r2SCAN+SOC predicts that a neutral Rh antisite on the Hf site in Hf2RhAl3 in R-3m, rhombohedral (24-atom supercell) has a mean density of states in a window of roughly ±0.4 eV centred on EF of 0.591 states/eV per atom. BLYP gives a neutral Sb antisite on the Ir site (next to 6 La and 3 Sb) in LaIrSb in P31m, trigonal (27-atom supercell) a mean density of states in a window of roughly ±0.4 eV centred on EF of 0.479 states/eV per atom. LDA gives Co substituting for Ni (site 1 of 3) in MnFe5Ni6 in P4/mmm (16.7% Co) a mean density of states in a window of roughly ±0.4 eV centred on EF of 1.149 states/eV per atom, a spin polarization ratio near the Fermi energy of -40.03 %, a total spin magnetic moment of the cell of 21.31 Bohr magnetons and a maximum local spin moment of 3.137 Bohr magnetons. r2SCAN+SOC gives Sn substituting for Zr (site 1 of 2) in Zr2Ti3NbN6 in P3m1 (1 in 8) a mean density of states in a window of roughly ±0.4 eV centred on EF of 0.382 states/eV per atom. vdW-DF-C09 predicts that W at the Ti position in Ti2Si3 in P63/mmc, hexagonal (1 of 16 replaced) has a mean density of states in a window of roughly ±0.4 eV centred on EF of 0.574 states/eV per atom. PBEsol gives a neutral In vacancy (6-fold site) in Au4In2Sb in P21/m (28-atom cell) a mean density of states in a window of roughly ±0.4 eV centred on EF of 0.382 states/eV per atom. LDA gives Co substituting for Pd in ScPdAg in I4mm (1 in 9) a mean density of states in a window of roughly ±0.4 eV centred on EF of 0.642 states/eV per atom, a spin polarization ratio near the Fermi energy of -13.30 %, a total spin magnetic moment of the cell of 1.087 Bohr magnetons and a maximum local spin moment of 1.093 Bohr magnetons. SOGGA gives Co4ZrNbGe4 in Cmmm, orthorhombic a mean density of states in a window of roughly ±0.4 eV centred on EF of 0.709 states/eV per atom and a mixing enthalpy with respect to I4/mmm Co2ZrGe2 and I4/mmm Co2NbGe2 of 0.750 meV atom⁻¹. PBEsol gives Cu at the Fe position (next to 8 Fe) in D03 Fe3Ge (16.7% Cu-doped) a mean density of states in a window of roughly ±0.4 eV centred on EF of 0.977 states/eV per atom, a spin polarization ratio near the Fermi energy of -28.72 %, a total spin magnetic moment of the cell of 7.788 Bohr magnetons and a maximum local spin moment of 2.590 Bohr magnetons. r2SCAN+D3(BJ) predicts that neutral interstitial O in VGa2O4 in Imma, orthorhombic (28-atom supercell) has a mean density of states in a window of roughly ±0.4 eV centred on EF of 0.180 states/eV per atom, a total spin magnetic moment of the cell of 0.000 Bohr magnetons and a maximum local spin moment of 2.175 Bohr magnetons. r2SCAN predicts that CuSbF6 in P-31c, trigonal has a mean density of states in a window of roughly ±0.4 eV centred on EF of 0.553 states/eV per atom. AM05 gives Ta at the Ti position in ScTiSi in P4/nmm, tetragonal (1 of 8 replaced) a mean density of states in a window of roughly ±0.4 eV centred on EF of 0.881 states/eV per atom. r2SCAN predicts that a neutral Ca-site vacancy in CaYZn4 in Immm, orthorhombic (24-atom supercell) has a mean density of states in a window of roughly ±0.4 eV centred on EF of 0.604 states/eV per atom. WC gives a neutral Ag-on-Au antisite (site 4 of 4) in PdAu7Ag4 in P-1 (24-atom cell) a mean density of states in a window of roughly ±0.4 eV centred on EF of 0.272 states/eV per atom. PBEsol predicts that neutral interstitial Ti in Ti4Zr2C5 in R-3m, rhombohedral (33-atom supercell) has a mean density of states in a window of roughly ±0.4 eV centred on EF of 0.524 states/eV per atom. AM05 predicts that a neutral In-site vacancy in IrZnIn2 in P63/mmc, hexagonal (32-atom supercell) has a mean density of states in a window of roughly ±0.4 eV centred on EF of 0.319 states/eV per atom. rMS-RPBEl predicts that C at the N position in LaN2 in I4/mmm, tetragonal (2.5% C-doped) (remark: doubtful: the cells may differ in a second way, such as a distortion that only some of them made, so their differences needn't come from the stated change) has a mean density of states in a window of roughly ±0.4 eV centred on EF of 0.528 states/eV per atom. LDA gives Se at the B position (9-fold site) in Ta3B4 in Immm, orthorhombic (1 of 20 replaced) a mean density of states in a window of roughly ±0.4 eV centred on EF of 0.313 states/eV per atom. PBEsol predicts that Zn at the Mg position in Sr4Mg3 in Cmmm, orthorhombic (1 of 12 replaced) has a mean density of states in a window of roughly ±0.4 eV centred on EF of 1.068 states/eV per atom. vdW-DF predicts that Y4Au5In in P4/mmm, tetragonal has a mean density of states in a window of roughly ±0.4 eV centred on EF of 0.626 states/eV per atom. PBEsol gives Na at the Zr position in ordered Hf0.5Zr0.5B2 in P6/mmm, hexagonal (1 of 4 replaced) a mean density of states in a window of roughly ±0.4 eV centred on EF of 0.147 states/eV per atom. BEEF-vdW predicts that Cu at the Rh position (site 1 of 2) in Ti6Rh7Al16 in Fm-3m, cubic (1 of 7 replaced) has a mean density of states in a window of roughly ±0.4 eV centred on EF of 0.465 states/eV per atom. r2SCAN+SOC predicts that Zr9Mo4O3 in P63/mmc, hexagonal has a mean density of states in a window of roughly ±0.4 eV centred on EF of 0.642 states/eV per atom. r2SCAN gives Cr7Ge in P4/mmm, tetragonal (middle impurity pair) (remark: doubtful) a mean density of states in a window of roughly ±0.4 eV centred on EF of 0.577 states/eV per atom, a spin polarization ratio near the Fermi energy of -48.40 %, a total spin magnetic moment of the cell of 4.071 Bohr magnetons and a maximum local spin moment of 2.875 Bohr magnetons. r2SCAN gives Au at the Pt position (site 1 of 3) in Pt5Al in Cmmm, orthorhombic (1 of 30 replaced) a mean density of states in a window of roughly ±0.4 eV centred on EF of 0.669 states/eV per atom. PBEsol gives Cu substituting for Ag (4-fold site) in CaAg5F8 in I-4 (1 in 10) a mean density of states in a window of roughly ±0.4 eV centred on EF of 0.281 states/eV per atom and a maximum local spin moment of 0.655 Bohr magnetons. HSE06 gives L12 Pt3Ag a mean density of states in a window of roughly ±0.4 eV centred on EF of 0.651 states/eV per atom. r2SCAN gives Hf2TlC in P63/mmc a mean density of states in a window of roughly ±0.4 eV centred on EF of 0.252 states/eV per atom. PBEsol gives Y2Pt3PdGa4 in P-4m2 a mean density of states in a window of roughly ±0.4 eV centred on EF of 0.532 states/eV per atom. PBEsol gives a neutral Ir-site vacancy (9-fold site) in Sc5Ir3 in P-1, triclinic (32-atom supercell) a mean density of states in a window of roughly ±0.4 eV centred on EF of 0.845 states/eV per atom. r2SCAN+SOC predicts that Ti2SnN in P63/mmc, hexagonal has a mean density of states in a window of roughly ±0.4 eV centred on EF of 0.632 states/eV per atom. HSE12 predicts that Mg2YCu9 in C2/m, monoclinic has a mean density of states in a window of roughly ±0.4 eV centred on EF of 0.307 states/eV per atom.